Q: What does HSE06 give for Al2NP (Pmc2_1) (under 4 GPa pressure)?
A: The theoretical lowest direct band-gap energy E_dir is 1.640 eV.

Q: What does PBEsol+D3 give for MgZn2S3 (P3m1)?
A: The theoretical lowest direct band-gap energy E_dir is 2.350 eV.

Q: What does HSE06 give for Sr6S5Se (C2/m)?
A: The theoretical lowest direct band-gap energy E_dir is 3.805 eV.

Experimentally, unstrained LaAlO3 (perovskite, R-3c) has a band gap of 5.6 eV.
Task: estimate the GW (G0W0 from HSE06) result for rhombohedral LaAlO3 (R-3c) (+2.25% shear strain between [1-100] and [11-20]).
Answer: theoretical lowest direct band-gap energy E_dir 5.440 eV

Experiment gives LiInTe2 (tetragonal, I-42d) a band gap of 1.5 eV (direct).
Task: estimate the PBE0+SOC result for LiInTe2 (P-3m1).
Answer: theoretical lowest direct band-gap energy E_dir 2.096 eV

Task: estimate the r2SCAN+SOC result for LiAsF6 (Fm-3m).
Answer: theoretical lowest direct band-gap energy E_dir 6.425 eV

Q: What does HSE06 give for NaIrS2 (R-3m)?
A: The theoretical lowest direct band-gap energy E_dir is 2.279 eV.

Task: estimate the LDA (VWN) result for HfSn2S4Se2 (P-3m1).
Answer: theoretical lowest direct band-gap energy E_dir 1.102 eV